MoOCl4/a-SiO2 (dried surface, strained exposed Si, 1.4 free OH nm⁻²), coverage 0.69 per nm², reacted: its Mo on 1 O, its O on 1 Si, inserted into a surface bond, and in the surface 1 Si-O bond opened / HSE06-D3//r²SCAN+rVV10 (remark: the same calculation in r2SCAN+rVV10 missed its lab check; one small patch, and a learned potential made the glass; the surface is metastable, as it has a lower form; other products may be lower) / reactive adsorption energy from the gas (negative if exothermic): -1.53 eV
amorphous InGaZnO4, Zn atom (neighbours O at 1.90, 2.02, 2.04 and 2.32 Å; H at 1.78 Å; nearest metal Zn at 2.93 Å; 1.78 Å from the defect) at an O vacancy holding two H (charge +1; as two H on metals; the missing O was bonded to 2 In, 1 Ga and 1 Zn; nearest metals Ga at 2.1 Å, In at 2.2 Å, Zn at 2.3 Å, In at 2.5 Å and Zn at 3.2 Å) / DFT (r2SCAN) (remark: a learned potential made the glass; the structure isn't a minimum in HSE06; this form is never the stable one in HSE06) / net s spin on the atom (in its PAW sphere): -0.007 electrons / net p spin on the atom (in its PAW sphere): 0.009 electrons / net d spin on the atom (in its PAW sphere): 0.053 electrons
m-hafnia, W at the Hf position / DD-RSH-CAM (remark: spin-orbit coupling matters here, and is left out; less sure for a partly filled d or f shell) / transition level above valence band (+2/+1): 3.33 eV / transition level below conduction band (+2/+1): 3.45 eV / transition level above valence band (+1/0): 3.99 eV / transition level below conduction band (+1/0): 2.80 eV
C2H4 adsorbed on Si(100)-(2×1), with one H on each dimer atom, coverage 0.85 per nm², intact / r²SCAN+rVV10 (remark: at best metastable, as a reacted form is lower in r2SCAN+rVV10) / deformation energy of the surface: 0.00 eV / deformation energy of the adsorbate: 0.00 eV / interaction energy of the deformed adsorbate and surface: -0.15 eV / nonlocal dispersion term of the adsorption energy: -0.12 eV / zero-point energy change on adsorption: 0.02 eV / highest harmonic wavenumber of the adsorbate: 3217 cm-1
Mo (molybdenum) (No. 229), ledge along [001] on the (110)-oriented surface, unreconstructed, one layer high, from the vicinal (750) surface with terraces 13.3 Å wide / r²SCAN+rVV10 on rescaled PBEsol geometries (remark: this method missed its lab check) / step formation energy per period: 728 meV / step formation energy per length: 231.2 meV/Å
Ru(0001) (clean surface), reaction Ru(EtCp)(NC4H4) → Ru(EtCp)* + NC4H4* (Ru(EtCp)(NC4H4) = (ethylcyclopentadienyl)(pyrrolyl)ruthenium) at a full inhibitor layer of bis(dimethylamino)dimethylsilane (bound by SiMe2(NMe2)2 → SiC6H17N2* + ½ H2; 1.9 per nm²), less one molecule per cell,, 1.57 nm² cell / r²SCAN+rVV10 (remark: not checked against measurements) / reaction energy (from the separated reactants to the adsorbed products): -2.58 eV